Calculated properties

Crystal	Symmetry	Case	experiment	Method	Remark	Result
L10 NiCo	-	-	NiCo (Fm-3m): ordered moment = 1.8 μB (for Co, neutron diffraction)	WC+SOC	-	mean density of states in a window of roughly ±0.2 eV centred on E_F 1.117 states/eV per atom; Fermi-surface average of v_F 3.028 10⁵ m/s; largest atomic spin magnetic moment 1.682 Bohr magnetons
CoAs	P63/mmc	-	-	WC	-	mean density of states in a window of roughly ±0.2 eV centred on E_F 0.629 states/eV per atom; Fermi-surface average of v_F 4.846 10⁵ m/s
gallium phosphide	P6₃/mmc	-	-	GGA-PBE	-	mean density of states in a window of roughly ±0.2 eV centred on E_F 0.382 states/eV per atom; relative energy vs. the sphalerite-type polymorph 446.6 meV per atom
PtVCSn	P3m1	at 12 GPa	-	r2SCAN meta-GGA	-	mean density of states in a window of roughly ±0.2 eV centred on E_F 0.521 states/eV per atom
bcc Sn	Im-3m	-	-	WC	-	mean density of states in a window of roughly ±0.2 eV centred on E_F 0.573 states/eV per atom; Fermi-surface average of v_F 14.93 10⁵ m/s; total energy with respect to the P63/mmc structure -16.10 meV per atom
ordered Sn₀.₇₅Ge₀.₂₅	P4̄m2	biaxial ε_∥ = -0.8%, (001) plane	-	PW91	-	mean density of states in a window of roughly ±0.2 eV centred on E_F 0.092 states/eV per atom; strain-induced change in total energy 0.856 meV per atom; mean in-plane stress σ_∥ (positive = tensile) -0.520 GPa
Cs₂AuBiI₆	P4/mmm	keeping the Cs₂AuInI₆ lattice	-	GGA-PBEsol	doubtful	mean density of states in a window of roughly ±0.2 eV centred on E_F 0.152 states/eV per atom
Ta₃Mo₃N₄	P4mm	+6.75% shear deformation between [001] and [110]	-	revPBE	-	mean density of states in a window of roughly ±0.2 eV centred on E_F 0.320 states/eV per atom